Computed values

monoclinic InNaCs2Br4 [P2/m] by r2SCANh => calculated smallest direct gap 3.813 eV
orthorhombic Ti2Mg2SrO7 [Imm2], at a pressure of 4 GPa by HSE06 => calculated smallest direct gap 4.561 eV
monoclinic AlNaSe2 [C2/c], under biaxial strain of +0.8% in the (001) plane by LDA => calculated smallest direct gap 2.342 eV
LiO2 [P21/c] by r2SCANh => calculated smallest direct gap 1.605 eV
wurtzite ZnSe [P63mc] by PBE0 => calculated smallest direct gap 3.098 eV [experiment: band gap 2.8 eV (wurtzite, 300 K, direct)]
tetragonal Sc2CuLiSe4 [I-42m] by HSE06 => calculated smallest direct gap 2.640 eV
rhombohedral Ag3K3P2 [R-3m], same cell size and shape as K3Ag3As2 by LDA (VWN) => calculated smallest direct gap 1.165 eV
monoclinic Pt3SnS8 [C2/m], same cell size and shape as SnPt3Se8 by r2SCAN+D3(BJ)-ATM => calculated smallest direct gap 1.219 eV